Crystal  Space group  Functional  Result
TlDy2  Pmmn, #59  DFT-r2SCAN  number of electrons in occupied 5d states per Dy atom 2.0; barycentre of the filled part of the Dy 5d band referenced to the Fermi energy -1.51 eV; number of electrons in occupied 6s states per Tl atom 1.3; barycentre of the filled part of the Tl 6s band referenced to the Fermi energy -7.01 eV; number of electrons in occupied 6p states per Tl atom 2.5; barycentre of the filled part of the Tl 6p band referenced to the Fermi energy -1.75 eV
Pt3NiGe2  Ibam, #72  DFT-r2SCAN  number of electrons in occupied 3d states per Ni atom 8.9; barycentre of the filled part of the Ni 3d band referenced to the Fermi energy -2.18 eV; number of electrons in occupied 5d states per Pt atom 9.0; barycentre of the filled part of the Pt 5d band referenced to the Fermi energy -3.89 eV; number of electrons in occupied 4s states per Ge atom 1.4; barycentre of the filled part of the Ge 4s band referenced to the Fermi energy -10.20 eV
InHf2  P63/mmc, #194  DFT-r2SCAN  number of electrons in occupied 5d states per Hf atom 3.1; barycentre of the filled part of the Hf 5d band referenced to the Fermi energy -1.56 eV; number of electrons in occupied 5s states per In atom 1.1; barycentre of the filled part of the In 5s band referenced to the Fermi energy -6.30 eV; number of electrons in occupied 5p states per In atom 2.5; barycentre of the filled part of the In 5p band referenced to the Fermi energy -2.51 eV
AcCoH6  R-3m  DFT-r2SCAN  number of electrons in occupied 6d states per Ac atom 1.8; actinium 6d band centre (filled states only, valence band top at zero) -2.80 eV; number of electrons in occupied 5f states per Ac atom 0.5; actinium 5f band centre (filled states only, valence band top at zero) -1.96 eV; number of electrons in occupied 3d states per Co atom 7.8; cobalt 3d band centre (filled states only, valence band top at zero) -0.78 eV